DFT results

At the DFT (r2SCAN) level, $\mathrm{Hf_{Zr}}$ (q = 0) in ZrHfO$_3$S [Pmm2, orthorhombic] (24-atom supercell, referenced to the pure elements) shows a formation enthalpy of 0.01 eV.
At the DFT (PBEsol) level, $\mathrm{v_{Sc}}$ (q = 0) (5-fold site) in Y$_2$Sc$_4$O$_9$ [R3, rhombohedral] (60-atom supercell, referenced to the pure elements) shows a formation enthalpy of 11.37 eV.
According to RPBE, $\mathrm{Co_{Ni}}$ (q = 0) in NiCoSi$_4$ [R$\bar{3}$m, rhombohedral] (24-atom supercell, referenced to the pure elements) (remark: doubtful: it includes the strain energy of another functional's geometry) has a formation enthalpy of -0.29 eV.
According to PET-MAD-S 1.6 (machine-learned potential), $\mathrm{v_{Ta}}$ (q = 0) in MoTaS$_3$Se [P3m1, trigonal] (24-atom supercell, referenced to the pure elements) (remark: doubtful: it includes the strain energy of another functional's geometry) has a formation enthalpy of 5.51 eV.
According to DFT (PBEsol), a neutral gallium-on-indium antisite defect (site 2 of 2) in trigonal In2GaAlN4 [P3m1, no. 156] (32-site supercell, all Δμ = 0 relative to the elemental phases) has a formation enthalpy of -1.36 eV.
At the DFT (PBE) level, $\mathrm{v_{Si}}$ (q = 0) in Ni$_2$Si [Fm$\bar{3}$m, cubic] (24-atom cell, Ni-rich growth conditions) shows a formation enthalpy of 1.43 eV.
According to DFT (PBE), $\mathrm{v_{C}}$ (q = 0) in InHf$_2$C MAX phase (32-atom supercell, referenced to the pure elements) has a formation enthalpy of 3.38 eV.
According to DFT (PBE), a neutral O interstitial in TiTaC2 [R-3m] (28-atom cell, from the pure elements) (remark: doubtful: it includes the strain energy of another functional's geometry) has a formation enthalpy of 2.57 eV.
According to DFT (PBE), $\mathrm{v_{Pt}}$ (q = 0) in Pt$_2$Si [I4/mmm, tetragonal] (24-atom cell, Si-rich growth conditions) (remark: doubtful: it includes the strain energy of another functional's geometry) has a formation enthalpy of 0.54 eV.
At the DFT (r2SCAN) level, $\mathrm{F_{i}}$ (q = 0) in Ga$_3$AsN$_2$ [Cmc2$_1$, orthorhombic] (36-atom supercell, referenced to the pure elements) shows a formation enthalpy of -0.98 eV.
According to PET-OMat-S (machine-learned potential), a neutral Se interstitial in MgZn3S2Se2 [P3m1] (32-atom cell, from the pure elements) has a formation enthalpy of 1.95 eV.
According to PET-OMat-S (machine-learned potential), $\mathrm{Ni_{Mn}}$ (q = 0) in NiFeMn [I4mm, tetragonal] (54-atom supercell, referenced to the pure elements) has a formation enthalpy of -0.23 eV.
According to DFT (LDA), $\mathrm{Mg_{I}}$ (q = 0) in a sheet of MgI$_2$ (36-atom cell, I-rich growth conditions) (remark: doubtful: it includes the strain energy of another functional's geometry) has a formation enthalpy of 8.83 eV.
At the AM05 level, $\mathrm{As_{Al}}$ (q = 0) (site 1 of 4) in ordered AlP$_{0.75}$As$_{0.25}$ [Cm, monoclinic] (48-atom supercell, referenced to the pure elements) (remark: doubtful: it includes the strain energy of another functional's geometry) shows a formation enthalpy of 2.38 eV.
According to BLYP, $\mathrm{v_{Ti}}$ (q = 0) (site 2 of 2) in SnZnTi$_6$ [P$\bar{6}$m2, hexagonal] (24-atom supercell, referenced to the pure elements) has a formation enthalpy of 1.53 eV.
According to MACE-MPA-0+D3(BJ) (machine-learned potential), $\mathrm{In_{Al}}$ (q = 0) (site 3 of 3) in Al$_3$Ga$_2$InN$_6$ [Cm, monoclinic] (36-atom supercell, referenced to the pure elements) has a formation enthalpy of 3.28 eV.
At the PET-OMat-S+D3(BJ) (machine-learned potential) level, $\mathrm{v_{Ni}}$ (q = 0) in NiBrI [R3m, rhombohedral] (24-atom supercell, referenced to the pure elements) shows a formation enthalpy of 0.74 eV.
At the WC level, $\mathrm{v_{Na}}$ (q = 0) (site 3 of 3) in AgNa$_5$F$_6$ [P2/m, monoclinic] (24-atom supercell, referenced to the pure elements) (remark: doubtful: it includes the strain energy of another functional's geometry) shows a formation enthalpy of 4.39 eV.
At the DFT (r2SCAN) level, $\mathrm{v_{Rh}}$ (q = 0) (site 2 of 2) in Rh [P6$_3$/mmc, hexagonal] (36-atom supercell, referenced to the pure elements) shows a formation enthalpy of 1.90 eV.
At the PET-OMat-S (machine-learned potential) level, $\mathrm{v_{Sn}}$ (q = 0) in L12 SnPd$_3$ [Pm$\bar{3}$m, cubic] (32-atom cell, Sn-rich growth conditions) shows a formation enthalpy of 3.30 eV.
According to DFT (PBE), a neutral O vacancy in Na2SeO [P4/mmm] (32-atom cell, from the pure elements) has a formation enthalpy of -0.19 eV.
At the SevenNet-l3i5 (machine-learned potential) level, $\mathrm{F_{i}}$ (q = 0) in Hf$_2$GeSiO$_8$ [I$\bar{4}$, tetragonal] (24-atom supercell, referenced to the pure elements) shows a formation enthalpy of 1.24 eV.
At the DFT (PBEsol) level, a neutral Cd vacancy in CdInAlO4 [Cm] (under -1.6% of biaxial strain in the (11-20) plane (on the ordered crystal's own axes), 28-atom cell, from the pure elements) shows a formation enthalpy of 4.84 eV.
According to DFT (LDA), a neutral C vacancy (next to 1 Si and 3 Ta) in TaSiC2 [P63mc] (32-atom cell, from the pure elements) (remark: doubtful: it includes the strain energy of another functional's geometry) has a formation enthalpy of 1.20 eV.
At the RPBE level, $\mathrm{Li_{i}}$ (q = 0) in open-framework Si (Si24) (36-atom supercell, referenced to the pure elements) (remark: doubtful: it includes the strain energy of another functional's geometry) shows a formation enthalpy of -0.04 eV.
According to DFT (PBE), $\mathrm{In_{Cd}}$ (q = 0) in GaInCdSe$_4$ [I$\bar{4}$, tetragonal] (35-atom supercell, referenced to the pure elements) (remark: doubtful) has a formation enthalpy of 0.84 eV.
At the SevenNet-l3i5 (machine-learned potential) level, a neutral Si-on-Os antisite in FeSi-type OsSi [P213] (32-atom cell, Os-rich) shows a formation enthalpy of 1.21 eV.
According to DFT (PBEsol), $\mathrm{v_{Nb}}$ (q = 0) in NbTaLi$_2$O$_6$ [R3, rhombohedral] (40-atom supercell, referenced to the pure elements) has a formation enthalpy of 17.89 eV.
At the MACE-MPA-0 (machine-learned potential) level, a neutral Cl-on-As antisite in Ca3AsCl3 [Pm-3m] (28-atom cell, from the pure elements) shows a formation enthalpy of 0.25 eV.
According to PET-OMat-S (machine-learned potential), $\mathrm{Si_{Ge}}$ (q = 0) (next to 4 Ge) in ordered Ge$_{0.4}$Si$_{0.6}$ [Cm, monoclinic] (30-atom cell, Si-rich growth conditions) has a formation enthalpy of 0.05 eV.
At the DFT (PBE) level, $\mathrm{v_{Sn}}$ (q = 0) in SnPbCd$_2$Li$_4$ [R$\bar{3}$m, rhombohedral] (32-atom supercell, referenced to the pure elements) (remark: doubtful) shows a formation enthalpy of 1.15 eV.
According to rVV10, $\mathrm{v_{N}}$ (q = 0) (site 1 of 2) in BN [P$\bar{6}$m2, hexagonal] (48-atom cell, N-rich growth conditions) has a formation enthalpy of 7.76 eV.